Computed values

Task: estimate the LAK on r²SCAN geometries result for InAlP₂ in the P-4m2 structure with 12.5% Zn occupancy of the Al sublattice (1.4×10²¹ cm⁻³) (ordered alloy, periodic dopants in charge state q = 0, undoped lattice parameters from r2SCAN, w/o SOC) (remark: the same calculation in HSE06 missed its lab check).
Answer: optical effective mass m*_opt (undoped host, rigid bands, same hole concentration) 0.733 m_0 and unscreened free-carrier plasma energy from rigid emptying of the undoped host's valence bands to the same hole concentration 1.60 eV

Task: estimate the LAK on r²SCAN geometries result for the P-4m2 phase of InAlP₂ with zinc substituted for 6.25% of its aluminum atoms (6.8×10²⁰ dopants per cm³) (ordered alloy, periodic dopants in charge state q = 0, undoped lattice parameters from r2SCAN, w/o SOC) (remark: the same calculation in HSE06 missed its lab check).
Answer: optical effective mass m*_opt (undoped host, rigid bands, same hole concentration) 0.700 m_0 and unscreened free-carrier plasma energy from rigid emptying of the undoped host's valence bands to the same hole concentration 1.16 eV

Task: estimate the LAK on r²SCAN+rVV10 geometries result for 2H-WSe₂ (space group P63/mmc) with Sb replacing 2.08% of the Se atoms (6.7×10²⁰ cm⁻³) (layered bulk, periodic dopants (q = 0), undoped r2SCAN+rVV10 cell, w/o SOC) (remark: the same calculation in HSE06 missed its lab check; the sampled k-points may miss some valleys).
Answer: conductivity effective mass of the undoped host with an equal hole concentration in jellium 0.830 m_0 and unscreened plasma energy of the undoped host at the same hole concentration with a jellium background 1.06 eV

Q: What does LAK on r²SCAN geometries give for the P-4m2 phase of InAlP₂ with cadmium substituted for 6.25% of its aluminum atoms (6.8×10²⁰ dopants per cm³) (ordered alloy, periodic dopants in charge state q = 0, undoped lattice parameters from r2SCAN, w/o SOC) (remark: the same calculation in HSE06 missed its lab check)?
A: The optical effective mass m*_opt (undoped host, rigid bands, same hole concentration) is 0.700 m_0 and the unscreened free-carrier plasma energy from rigid emptying of the undoped host's valence bands to the same hole concentration is 1.16 eV.

Task: estimate the TASK on r²SCAN+rVV10 geometries result for 2H-MoSe₂ (space group P63/mmc) doped with 2.0×10²¹ cm⁻³ iodine occupying 6.25% of the selenium sites (layered bulk, periodic dopants (q = 0), undoped r2SCAN+rVV10 cell, w/o SOC) (remark: the same calculation in HSE06 missed its lab check; the sampled k-points may miss some valleys).
Answer: optical mass m_opt with the donors replaced by host atoms and jellium at the same free-electron count 0.848 m_0 and bare plasma energy of the jellium-doped host at the same electron density 1.81 eV

Q: What does TASK on r²SCAN geometries give for GaP (F-43m) with 6.25% of the Ga atoms replaced by Cd (1.5×10²¹ cm⁻³) (periodic charge-neutral doping, pristine r2SCAN lattice constants, SOC not included) (remark: the same calculation in HSE06 missed its lab check)?
A: The optical effective mass m*_opt (undoped host, rigid bands, same hole concentration) is 0.461 m_0 and the unscreened free-carrier plasma energy from rigid emptying of the undoped host's valence bands to the same hole concentration is 2.15 eV.

Q: What does r²SCAN give for α-Ga2O3 (R-3c) with Si on 1.56% of the Ga sites (6.5×10²⁰ cm⁻³) (periodic array of neutral dopants, at the undoped r2SCAN lattice, no spin-orbit coupling) (remark: the same calculation in HSE06 missed its lab check)?
A: The optical effective mass of the undoped host in the rigid-band approximation at the same electron concentration is 0.374 m_0 and the bare plasma energy for the same number of electrons in the rigid bands of the undoped host is 1.55 eV.

Q: What does LAK on r²SCAN geometries give for Si3Ge (P-4m2) with Bi on 0.521% of the Si sites (1.9×10²⁰ cm⁻³) (ordered alloy, periodic array of neutral dopants, site beside 2 Si and 2 Ge, at the undoped r2SCAN lattice, site symmetry mm2, no spin-orbit coupling) (remark: the same calculation in HSE06 missed its lab check; another form is close in energy, and other methods may prefer it)?
A: The optical effective mass of the undoped host in the rigid-band approximation at the same electron concentration is 0.443 m_0 and the bare plasma energy for the same number of electrons in the rigid bands of the undoped host is 0.766 eV.

Q: What does TASK on r²SCAN geometries give for SiGe (F-43m) with 6.25% of the Ge atoms replaced by Mg (1.5×10²¹ cm⁻³) (ordered alloy, periodic dopants in charge state q = 0, undoped lattice parameters from r2SCAN, w/o SOC) (remark: the same calculation in HSE06 missed its lab check)?
A: The optical effective mass m*_opt (undoped host, rigid bands, same hole concentration) is 0.364 m_0 and the unscreened free-carrier plasma energy from rigid emptying of the undoped host's valence bands to the same hole concentration is 3.33 eV.

Q: What does r²SCAN give for AlP (F-43m) with C on 1.56% of the P sites (3.8×10²⁰ cm⁻³) (periodic array of neutral dopants, at the undoped r2SCAN lattice, no spin-orbit coupling) (remark: the same calculation in HSE06 missed its lab check)?
A: The optical effective mass m*_opt (undoped host, rigid bands, same hole concentration) is 0.627 m_0 and the unscreened free-carrier plasma energy from rigid emptying of the undoped host's valence bands to the same hole concentration is 0.914 eV.

Q: What does r²SCAN give for AlAs (F-43m) with 6.25% of the As atoms replaced by Te (1.4×10²¹ cm⁻³) (periodic charge-neutral doping, pristine r2SCAN lattice constants, SOC not included) (remark: the same calculation in HSE06 missed its lab check)?
A: The optical effective mass of the undoped host in the rigid-band approximation at the same electron concentration is 0.440 m_0 and the bare plasma energy for the same number of electrons in the rigid bands of the undoped host is 2.07 eV.

Task: estimate the r²SCAN result for InAlP₂ (P-4m2) with 6.25% of the P sites occupied by S (1.4×10²¹ cm⁻³) (ordered alloy, periodic dopants in charge state q = 0, undoped lattice parameters from r2SCAN, w/o SOC) (remark: the same calculation in HSE06 missed its lab check; the sampled k-points may miss some valleys).
Answer: optical mass m_opt with the donors replaced by host atoms and jellium at the same free-electron count 0.445 m_0 and bare plasma energy of the jellium-doped host at the same electron density 2.05 eV